Computed values

1. niobium nitride Nb2N in #162, solute Mo atoms, element-rich limits at μ_i = μ_i(pure element) or where a vacancy formation energy reaches zero, other compounds neglected: optB86b-vdW on r²SCAN geometries (remark: the same calculation in r2SCAN missed its lab check; this route is in doubt) equilibrium activation energy Q for diffusion via Nb vacancies in the Nb-rich limit, measured from its lowest-energy site 6.14 eV, equilibrium activation energy Q for diffusion via Nb vacancies in the N-rich limit, measured from its lowest-energy site 4.56 eV
2. niobium nitride NbN in #187, solute Ru atoms, element-rich limits at μ_i = μ_i(pure element) or where a vacancy formation energy reaches zero, other compounds neglected: PBEsol on r²SCAN geometries (remark: the same calculation in r2SCAN missed its lab check) equilibrium activation energy Q for diffusion via Nb vacancies in the Nb-rich limit, measured from its lowest-energy site 5.92 eV, equilibrium activation energy Q for diffusion via Nb vacancies in the N-rich limit, measured from its lowest-energy site 3.26 eV
3. Nb4N3 in I4/mmm, dissolved Ru, rich limits set by the pure elements or spontaneous vacancies, ignoring other compounds: r²SCAN (remark: this method missed its lab check) equilibrium activation energy Q for diffusion via Nb vacancies in the Nb-rich limit, measured from its lowest-energy site 4.76 eV, equilibrium activation energy Q for diffusion via Nb vacancies in the N-rich limit, measured from its lowest-energy site 3.13 eV